Simulation summary

r²SCAN+rVV10 run on chalcopyrite zinc tin phosphide in I4̄2d, #122, (112) surface (remark: may be polar) finished: surface energy per unit area = 1.1 J/m^2
r²SCAN run on Fe₅Co₃ in Im3̄m, #229, (100) surface finished: surface energy per unit area = 2.9 J/m^2
r²SCAN run on Sr3Zr2O7 in Cmcm, (111) surface finished: surface energy per unit area = 1.1 J/m^2
r²SCAN run on TiNbB in Cmcm, (010) surface finished: surface energy per unit area = 2.2 J/m^2